{"compound": "C1 Co3 La1 Pt1", "space_group": "P6/mmm, hexagonal", "method": "GGA-PBE", "highest spin magnetic moment among all atomic sites [μ_B]": 0.290}
{"compound": "SrMo2O4", "space_group": "Imma", "method": "GGA-PBEsol", "highest spin magnetic moment among all atomic sites [μ_B]": 1.612}
{"compound": "Ag1 Ba1 Cr1 Te3", "space_group": "P21/m, monoclinic", "system": "spin-polarized, FM", "method": "HSE03", "highest spin magnetic moment among all atomic sites [μ_B]": 3.441}
{"compound": "Br2 Cl4 H1 Os1", "space_group": "C2/m, monoclinic", "system": "biaxial ε∥ = -3%, (100) plane", "method": "Hartree-Fock", "highest spin magnetic moment among all atomic sites [μ_B]": 2.924}
{"compound": "Cl6 Cr1 In1 Sn1", "space_group": "P3, trigonal", "system": "+1.5% [1-100]/[11-20] shear strain", "method": "vdW-DF-cx", "highest spin magnetic moment among all atomic sites [μ_B]": 2.776}
{"compound": "Pr1 Rb1 S2", "space_group": "R-3m, rhombohedral", "system": "biaxial ε∥ = -0.75%, (0001) plane", "method": "PBEsol+U+SOC", "highest spin magnetic moment among all atomic sites [μ_B]": 1.867, "magnitude of the largest atomic orbital magnetic moment [μ_B]": 1.160}
{"compound": "VPd3", "space_group": "Pm-3m", "system": "+0.5% biaxial strain in the (001) plane", "method": "r²SCAN", "highest spin magnetic moment among all atomic sites [μ_B]": 1.697}
{"compound": "Ag1 F6 Ru1", "space_group": "R-3, rhombohedral", "method": "PBEsol0", "highest spin magnetic moment among all atomic sites [μ_B]": 2.253}
{"compound": "Ba1 Fe4 O7", "space_group": "P63/m, hexagonal", "method": "r2SCAN+rVV10", "remark": "not the ground state", "highest spin magnetic moment among all atomic sites [μ_B]": 4.103}
{"compound": "Br4 Mn1 Rb2", "space_group": "Fmmm, orthorhombic", "method": "B1WC", "highest spin magnetic moment among all atomic sites [μ_B]": 4.480}
{"compound": "Mn1 O8 Sn2 Ta1", "space_group": "Cmm2, orthorhombic", "method": "HSE12", "highest spin magnetic moment among all atomic sites [μ_B]": 3.580}
{"compound": "vanadium(IV) sulfide", "space_group": "Pa-3, cubic", "system": "ferromagnetic alignment", "method": "TASK", "highest spin magnetic moment among all atomic sites [μ_B]": 2.475}
{"compound": "Br4 Cd1 V1", "space_group": "C2/m, monoclinic", "system": "↑↑↓", "method": "DSH", "highest spin magnetic moment among all atomic sites [μ_B]": 2.721}
{"compound": "Fe1 I1 K1 O6", "space_group": "P312, trigonal", "system": "at a pressure of 5 GPa", "method": "GGA-PBEsol", "highest spin magnetic moment among all atomic sites [μ_B]": 1.676}
{"compound": "TiMoTaO6", "space_group": "P-31c", "method": "vdW-DF2", "highest spin magnetic moment among all atomic sites [μ_B]": 2.214}
{"compound": "Cl8 Mn3 Na2", "space_group": "R-3m, rhombohedral", "system": "120° spin structure", "method": "optB86b-vdW+U", "highest spin magnetic moment among all atomic sites [μ_B]": 4.602, "E − E(FM start) [meV per Mn atom]": -1.013}
{"compound": "K1 O6 Rb1 U2", "space_group": "Fm-3m, cubic", "system": "uniaxial strain ε = +2% along [111]", "method": "GGA-PBEsol", "highest spin magnetic moment among all atomic sites [μ_B]": 1.054, "median photon energy hν for optical transitions [eV]": 6.417, "strain energy per atom [meV atom⁻¹]": 2.557, "uniaxial stress σ (positive in tension) [GPa]": 2.714}
{"compound": "O3 Pb1 V1", "space_group": "P21/m, monoclinic", "system": "AFM stacking of FM (010) layers", "method": "r²SCAN", "highest spin magnetic moment among all atomic sites [μ_B]": 0.763, "ΔE with respect to the FM-initialized state [meV per V atom]": 17.59}
{"compound": "CaMg2MnSe4", "space_group": "Fmmm", "method": "DFT-LDA", "highest spin magnetic moment among all atomic sites [μ_B]": 4.416}
{"compound": "Cr1 Cu1 S3 Sr1", "space_group": "P21/m, monoclinic", "system": "ferromagnetic alignment", "method": "DFT-LDA", "highest spin magnetic moment among all atomic sites [μ_B]": 2.857}
{"compound": "dimanganese nitride", "space_group": "P-31m, trigonal", "system": "ferromagnetic alignment", "experimental value": "Mn2N (orthorhombic, Pbcn): ordered moment 1.6 μB (for Mn, 120 K)", "method": "AM05", "highest spin magnetic moment among all atomic sites [μ_B]": 1.571}
{"compound": "Cr1 K1 O6 Os1", "space_group": "P312, trigonal", "method": "LDA+U", "highest spin magnetic moment among all atomic sites [μ_B]": 2.687}
{"compound": "F1 Nd1 S1", "space_group": "P4/nmm, tetragonal", "method": "HSE", "highest spin magnetic moment among all atomic sites [μ_B]": 2.839}
{"compound": "manganese disulphide", "space_group": "P63mc, hexagonal", "system": "biaxial ε∥ = -3.6%, (0001) plane", "experimental value": "unstrained MnS2 (pyrite, Pa-3): ordered moment 5 μB (for Mn)", "method": "HSE", "highest spin magnetic moment among all atomic sites [μ_B]": 3.271}